First-principles data

Within DFT-r2SCAN, S-site N (4-fold site) in Ag2V3S6Te (P-62m) (5.56% N-doped) (remark: doubtful: the result may have an error that comes from the set-up or the analysis) is found to have a ⟨d_NN⟩ (dopant site, 4-fold coordination) of 2.049 Å.
Within OFR2, Ta-site Hf in Ta2Ir6B (Fm-3m) (1 in every 8 substituted) is found to have a density of states within about 0.4 eV of the Fermi energy of 0.475 states/eV per atom.